Calculated properties

HSE06 predicts that Be on Ga's site next to Ca on Ga's site in β-Ga2O3 in C2/m (charge -1, spin 1/2, on the Ga site with 4 O at a mean 1.84 Å and the Ga site with 6 O at a mean 2.00 Å, about C1 symmetry, nucleus: Be with 4 O at 1.63 to 1.73 Å, part of the defect, 1.73 Å from the atom with the most spin) has an isotropic part of the beryllium-9 hyperfine coupling tensor of 3.71 MHz, a ⁹Be dipolar HFC constant A_dip (A∥ = A_iso + 2A_dip) of -1.38 MHz, an e²qQ/h (⁹Be) of 0.71 MHz, an asymmetry parameter of the electric-field-gradient (EFG) tensor of 0.12, a ∫(ρ↑ − ρ↓) dV over the atom's Voronoi cell of -0.007 electrons and an integrated s spin density inside the atomic PAW sphere of -0.003 electrons. PBEsol on HSE06 geometries gives Be on Al's site next to Ca on Al's site in wurtzite AlN in P63mc (charge -1, spin 1/2, about C1 symmetry, nucleus: Be with 4 N at 1.79 to 1.82 Å, part of the defect, 1.79 Å from the atom with the most spin) an isotropic part of the beryllium-9 hyperfine coupling tensor of 3.33 MHz, a ⁹Be dipolar HFC constant A_dip (A∥ = A_iso + 2A_dip) of -0.68 MHz, an e²qQ/h (⁹Be) of 0.30 MHz and a ∫(ρ↑ − ρ↓) dV over the atom's Voronoi cell of -0.002 electrons. PBEsol on HSE06 geometries gives Mn on Ga's site next to interstitial Be in wurtzite GaN in P63mc (charge +2, spin 2, about Cs symmetry, nucleus: Be with 3 N at 1.64 to 1.68 Å and 6 Ga at 2.24 to 2.61 Å, part of the defect, 3.84 Å from the atom with the most spin) an isotropic part of the beryllium-9 hyperfine coupling tensor of -1.50 MHz, a ⁹Be dipolar HFC constant A_dip (A∥ = A_iso + 2A_dip) of -0.25 MHz, an e²qQ/h (⁹Be) of 1.72 MHz and a ∫(ρ↑ − ρ↓) dV over the atom's Voronoi cell of 0.016 electrons. PBEsol on HSE06 geometries predicts that the chlorine–beryllium complex (Cl_C–Be_Si) in 4H-SiC (4H polytype, charge 0, spin 1/2, on the hexagonal site of C and the quasi-cubic site of Si, about C1 symmetry, nucleus: Be with 3 C at 1.80 to 1.81 Å and 1 Cl at 2.23 Å, part of the defect, 3.89 Å from the atom with the most spin) has an isotropic part of the beryllium-9 hyperfine coupling tensor of -0.06 MHz, a ⁹Be dipolar HFC constant A_dip (A∥ = A_iso + 2A_dip) of -0.10 MHz, an e²qQ/h (⁹Be) of 1.98 MHz and a ∫(ρ↑ − ρ↓) dV over the atom's Voronoi cell of 0.004 electrons.